Computed values

Within r²SCAN, monoclinic PtNiCu₂ (Cm, monoclinic) (remark: doubtful: it includes the strain energy of another functional's geometry) is found to have a formation energy of -0.1 eV per atom.
Within SevenNet-l3i5+D3(BJ) (machine-learned potential), orthorhombic ordered Mg₀.₂₅Zn₀.₇₅S (Pmc2₁, orthorhombic) is found to have a formation energy of -1.0 eV per atom.
trigonal ZnSiPAs (P3m1, trigonal) was studied in GGA-PBEsol, where its formation energy equals -0.2 eV per atom.
tetragonal TeO₂Se (P4/mmm, tetragonal) was studied in SCAN (remark: doubtful: it includes the strain energy of another functional's geometry), where its formation energy equals -0.2 eV per atom.
tetragonal V₃PdCu₃Mg (P4mm, tetragonal) was studied in revPBE, where its formation energy equals 0.1 eV per atom.
orthorhombic Au₃In₅Sn₃Sb (Amm2, orthorhombic) was studied in GGA-PBEsol, where its formation energy equals -0.1 eV per atom.
Within GGA-PBEsol, CuAu-ordered AgInSe₂ is found to have a formation energy of -0.4 eV per atom. Experimentally, AgInSe2 (I-42d) has a formation enthalpy of -241.8 kJ/mol.
Within GGA-PBEsol, rhombohedral Ga₇P₃Sb₄ (R3m, rhombohedral) is found to have a formation energy of -0.2 eV per atom.
Within LDA, MnPTe3 (C2/m) is found to have a formation energy of 0.0 eV per atom.
tetragonal ordered Hf₀.₅Zr₀.₅Ge₀.₅Si₀.₅O₄ (I-4, tetragonal) was studied in SevenNet-0 (machine-learned potential), where its formation energy equals -2.8 eV per atom.
Within rSCAN, Hf2TiVO8 (P2/m) (remark: doubtful: it includes the strain energy of another functional's geometry) is found to have a formation energy of -3.4 eV per atom.
Within r²SCAN, cubic CrGa₂O₄ (Fd-3m, cubic) (remark: not the ground state; doubtful: it includes the strain energy of another functional's geometry) is found to have a formation energy of -1.9 eV per atom.